Computed values

SnClF [Pnma] was studied in r2SCAN+rVV10, where its field gradient Vzz (Sn) equals -19.3 ×10²¹ V/m², its field gradient's asymmetry (Sn) equals 0.26, its field gradient Vzz (Cl) equals 9.64 ×10²¹ V/m², its field gradient's asymmetry (Cl) equals 0.02, its quadrupole coupling size (Cl) equals 19.1 MHz and its highest NQR line (Cl) equals 9.53 MHz.

Within DFT (r2SCAN), niobium dioxyfluoride [Cc] is found to have a field gradient Vzz (Nb) of -14.7 ×10²¹ V/m², a field gradient's asymmetry (Nb) of 0.17, a quadrupole coupling size (Nb) of 114 MHz, a highest NQR line (Nb) of 18.9 MHz, a field gradient Vzz (F) of 9.65 ×10²¹ V/m² and a field gradient's asymmetry (F) of 0.30.

ScZr2Zn9 [R-3m] was studied in DFT (r2SCAN), where its field gradient Vzz (Sc) equals -0.55 ×10²¹ V/m², its field gradient's asymmetry (Sc) equals 0.00, its quadrupole coupling size (Sc) equals 2.92 MHz, its highest NQR line (Sc) equals 0.625 MHz, its field gradient Vzz (Zr) equals 2.42 ×10²¹ V/m² and its field gradient's asymmetry (Zr) equals 0.00.

Sr2Pd3Ga9 [C2/c] was studied in DFT (r2SCAN), where its field gradient Vzz (Sr) equals 0.86 ×10²¹ V/m², its field gradient's asymmetry (Sr) equals 0.16, its quadrupole coupling size (Sr) equals 6.37 MHz and its highest NQR line (Sr) equals 1.06 MHz.

Tl2H2S [C2/m] was studied in r2SCAN+rVV10, where its field gradient Vzz (Tl) equals -13.5 ×10²¹ V/m², its field gradient's asymmetry (Tl) equals 0.02, its field gradient Vzz (H) equals 3.22 ×10²¹ V/m², its field gradient's asymmetry (H) equals 0.00, its quadrupole coupling size (H) equals 0.223 MHz and its highest NQR line (H) equals 0.167 MHz.

Ta₂PdSe₄S₂ [C2/m] was studied in r2SCAN+rVV10, where its field gradient Vzz (Ta) equals -12.9 ×10²¹ V/m², its field gradient's asymmetry (Ta) equals 0.87, its quadrupole coupling size (Ta) equals 989 MHz, its highest NQR line (Ta) equals 195 MHz, its field gradient Vzz (S) equals 6.87 ×10²¹ V/m² and its field gradient's asymmetry (S) equals 0.82.

K2PtTeSe [Imm2] was studied in r2SCAN+rVV10, where its field gradient Vzz (K) equals 1.05 ×10²¹ V/m², its field gradient's asymmetry (K) equals 0.83, its quadrupole coupling size (K) equals 1.53 MHz, its highest NQR line (K) equals 0.849 MHz, its field gradient Vzz (Te) equals -35.0 ×10²¹ V/m² and its field gradient's asymmetry (Te) equals 0.36.

Within r2SCAN+rVV10, K₄ThPu₃Se₈ [R3̄m] is found to have a field gradient Vzz (Th) of 8.72 ×10²¹ V/m², a field gradient's asymmetry (Th) of 0.00, a quadrupole coupling size (Th) of 656 MHz and a highest NQR line (Th) of 197 MHz.

MnGeOSe [P4/nmm] was studied in r2SCAN+rVV10, where its field gradient Vzz (Mn) equals -2.94 ×10²¹ V/m², its field gradient's asymmetry (Mn) equals 0.06, its quadrupole coupling size (Mn) equals 23.5 MHz, its highest NQR line (Mn) equals 7.04 MHz, its field gradient Vzz (Ge) equals -33.3 ×10²¹ V/m² and its field gradient's asymmetry (Ge) equals 0.00.

Tl₃InSn₃S₈ [R3̄m] was studied in r2SCAN+rVV10, where its field gradient Vzz (Sn) equals 3.13 ×10²¹ V/m² and its field gradient's asymmetry (Sn) equals 0.35.

Zr8RhPd3 [P4/mmm] was studied in DFT (r2SCAN), where its field gradient Vzz (Rh) equals -3.92 ×10²¹ V/m² and its field gradient's asymmetry (Rh) equals 0.00.

Sr₂Cu(AsO₄)₂ [C2/m] was studied in r2SCAN+U, where its field gradient Vzz (Sr) equals -6.33 ×10²¹ V/m², its field gradient's asymmetry (Sr) equals 0.27, its quadrupole coupling size (Sr) equals 46.7 MHz, its highest NQR line (Sr) equals 7.74 MHz, its field gradient Vzz (Cu) equals -8.66 ×10²¹ V/m² and its field gradient's asymmetry (Cu) equals 0.18.